1. amorphous SiO2 with 4.1 OH/nm², reaction [C6H5O]* + MoCl5 → Cl* + [C6H5O]MoCl4 at a full inhibitor layer of phenol (bound by phenol + OH* → C6H5O* + H2O; 4.1 per nm²), less one molecule per cell,, 1.45 nm² supercell, gas pressure 10 Pa: transition-state theory on optB88-vdW//r²SCAN+rVV10 (remark: not checked against measurements; one patch of a glass that a learned potential made; the slab has a lower form; with estimated vibrations) kB T² d ln k_des/dT for the gaseous product at 400 °C 1.15 eV, log10 of the desorption rate constant of the gaseous product in s⁻¹ at 400 °C 11.0